crystal & symmetry & case & theory & surface energy [J/m2] \\
\hline
ThNbSi3 & P63/mmc & (11-20) surface & r2SCAN & 1.74 \\